crystal, case, method, remark, barrier to hop into a neighbouring Ru vacancy [eV]
substitutional B on the Ru site in amorphous Ru₈₀P₂₀, average over sites, PBEsol on r2SCAN geometries, not checked against measurements; a learned potential made the glass; sites were chosen for an easy hop of the host's atom, 0.87